r²SCAN molecular dynamics predicts that the recoil ejection of OH from the surface of hydroxylated monoclinic HfO2(-111), with 2.3 terminal OH and 2.3 bridging OH per nm² (kick along the outward normal to the group OH as a whole, which has 1 O-Hf bond to the surface and whose O lies 0.57 Å below the highest atom, 1.31 nm² cell at 0 K, one trajectory after a recoil of 6.542 eV) has a vertical displacement of OH at 67.34 fs of 3.55 Å.